First-principles data

DFT (r2SCAN) run on SrNi5Sn2 [Immm, #71] finished: formation energy = -0.07 eV/atom
r2SCAN+rVV10 run on NaTlZrBr6 [P-31c, #163] finished: formation energy = -1.49 eV/atom
DFT (r2SCAN) run on Ba3Pd3Sn2 [Pnma] finished: formation energy = -0.76 eV/atom
DFT (r2SCAN) run on Sc2Zr3Sb3 [P6_3/mcm, #193] finished: formation energy = -0.81 eV/atom
DFT (r2SCAN) run on ordered Ba0.5Sr0.5Ge2 [Immm, #71] finished: formation energy = -0.51 eV/atom
r2SCAN+rVV10 run on Y4N2Te3 [P2_1/c, #14] finished: formation energy = -1.84 eV/atom
DFT (r2SCAN) run on Sc8IrCu2 [C2/m, #12] finished: formation energy = -0.36 eV/atom
DFT (r2SCAN) run on Na6W6O19(SeO3)2 [C2] finished: formation energy = -2.12 eV/atom
DFT (r2SCAN) run on HgMnS2 [R-3m, #166] finished: formation energy = -0.58 eV/atom
DFT (r2SCAN) run on LaTiNbGe2 [I-4m2, #119] finished: formation energy = -0.71 eV/atom
DFT (r2SCAN) run on Pt7Sb [Fm-3m] finished: formation energy = -0.10 eV/atom
r2SCAN+rVV10 run on MoHS [P2_1/m, #11] finished: formation energy = -0.42 eV/atom
DFT (r2SCAN) run on Sr8PtAg2 [C2/m, #12] finished: formation energy = -0.29 eV/atom
DFT (r2SCAN) run on FeIrAl2 [Fm-3m, #225] finished: formation energy = -0.64 eV/atom
r2SCAN+U run on NaCo2CrF8 [Cmmm] finished: formation energy = -2.69 eV/atom
r2SCAN+rVV10 run on Ba2MnTe2F2 [P-4m2, #115] finished: formation energy = -2.61 eV/atom